Sr2In3Bi2 (C2/m), (110) surface, 14.2 Å film | N12 (remark: doubtful: it includes the strain energy of another functional's geometry) | surface energy 0.42 J/m2
orthorhombic PbCdSnTe<sub>3</sub> (Imm2), (100) face, 8.8 Å film | HSE (remark: doubtful: it includes the strain energy of another functional's geometry) | surface energy 0.23 J/m2
trigonal potassium hexahydridosilicate (K<sub>2</sub>SiH<sub>6</sub>) (P-3m1), (11-20) face, 10.6 Å film | HSE | surface energy 0.38 J/m2
tetragonal TiNb<sub>2</sub>Cu (P4mm), (110) face, 6.9 Å film | GGA-PBEsol | surface energy 2.19 J/m2
hexagonal LiSrP (P6<sub>3</sub>/mmc), (11-20) face, 6.5 Å film | rVV10 (remark: doubtful: it includes the strain energy of another functional's geometry) | surface energy 1.06 J/m2
MoMnGaC (P-3m1), (11-20) surface, 4.4 Å film | r²SCAN | surface energy 2.12 J/m2
orthorhombic TiSnS<sub>4</sub> (Imma), (110) face, 10.0 Å film | PET-MAD-S 1.6 (machine-learned potential) | surface energy 0.42 J/m2
rhombohedral Zr<sub>3</sub>N (R-3c), (11-20) face, 14.0 Å film | GGA-PBEsol | surface energy 2.38 J/m2
hexagonal ZrNiGe (P6<sub>3</sub>mc), (11-20) face, 4.1 Å film | r2SCAN+rVV10 | surface energy 2.24 J/m2
SrIrSi (P4/nmm), (100) surface, 8.2 Å film | HSEsol (remark: doubtful: it includes the strain energy of another functional's geometry) | surface energy 1.26 J/m2
orthorhombic VPd<sub>5</sub> (Cmmm), (100) face, 5.8 Å film | SevenNet-0 (machine-learned potential) | surface energy 1.57 J/m2
tetragonal MnFe<sub>7</sub> (I4/mmm), (100) face, 5.9 Å film | vdW-DF2 (remark: doubtful: it includes the strain energy of another functional's geometry) | surface energy 2.25 J/m2